First-principles data

Formula	Space group	Functional	Magnetic moment per atom [μ_B/atom]
Co7Ni	P-6m2, hexagonal	r2SCAN	1.6
C14H16Cu2N8S4	P-1, triclinic	LDA	0.0